DFT results

| Formula | Space group | Functional | Average volume per atom [A^3/atom] |
|---|---|---|---|
| KMg2ReN4 | Pmn21 | r²SCAN | 14.7 |